Calculated properties

Crystal, Symmetry, Case, Functional, AMSET input longitudinal modulus [GPa]
Ge3MgTe4, Cm, "temperature: 600, bands: hse06, carriers: holes, doping: 19", strained cells' stresses (r2SCAN+rVV10), 78
ordered Mg2.5Zn0.5SbAs, P3m1, "temperature: 300, bands: hse06, carriers: electrons, doping: 19", strained cells' stresses (r2SCAN), 84
As2BaGe2, P4_2mc, "temperature: 900, bands: hse06, carriers: holes, doping: 19", strained cells' stresses (r2SCAN), 91
stannite Cu2SiTe4Zn, I-42m, "temperature: 600, bands: hse06, carriers: holes, doping: 19", strained cells' stresses (r2SCAN), 94
MoTeSe, P-3m1, "temperature: 900, bands: hse06, carriers: electrons, doping: 19", strained cells' stresses (r2SCAN+rVV10), 87
orthorhombic FeTe2, -, "temperature: 300, carriers: electrons, doping: 19", r2SCAN, 204
Ag2ZnSiTe4, I-4, "temperature: 900, bands: hse06, carriers: holes, doping: 19", strained cells' stresses (r2SCAN+rVV10), 73
ordered GeSe0.5S0.5, Pmc2_1, "temperature: 900, bands: hse06, carriers: electrons, doping: 19", strained cells' stresses (r2SCAN+rVV10), 59
Ag2CdNiO4, P2/c, "temperature: 600, bands: hse06, carriers: electrons, doping: 19", strained cells' stresses (r2SCAN+U), 172
BiMg3N, P6_3/mmc, "temperature: 600, bands: hse06, carriers: holes, doping: 19", strained cells' stresses (r2SCAN+rVV10), 149
PoRa, Fm-3m, "temperature: 600, carriers: electrons, doping: 19", strained cells' stresses (r2SCAN+rVV10), 48
Ag2HgGeS4, I-42m, "temperature: 900, bands: hse06, carriers: holes, doping: 19", strained cells' stresses (r2SCAN), 82
SSn, P2_13, "temperature: 300, bands: hse06, carriers: holes, doping: 19", strained cells' stresses (r2SCAN+rVV10), 52
Ag2MgSiTe4, I-4, "temperature: 900, bands: hse06, carriers: electrons, doping: 19", strained cells' stresses (r2SCAN+rVV10), 64
InSbSe3, C2/m, "temperature: 600, bands: hse06, carriers: electrons, doping: 19", strained cells' stresses (r2SCAN+rVV10), 47
MgHfN2, R-3m, "temperature: 300, carriers: holes, doping: 19", strained cells' stresses (r2SCAN+rVV10), 403
SbBr3, Pnma, -, strained cells' stresses (r2SCAN+rVV10), 18
Hg2SiTe4, I-4, "temperature: 600, bands: hse06, carriers: electrons, doping: 19", strained cells' stresses (r2SCAN+rVV10), 56
As4InRb, C2, "temperature: 600, bands: hse06, carriers: electrons, doping: 19", strained cells' stresses (r2SCAN+rVV10), 40